Computed values

HSE12s predicts that the (10-11) surface of rhombohedral Ru6Pt [R-3m] (film thickness 9.3 Å) (remark: doubtful: it includes the strain energy of another functional's geometry) has a surface energy γ of 3.02 J m-2.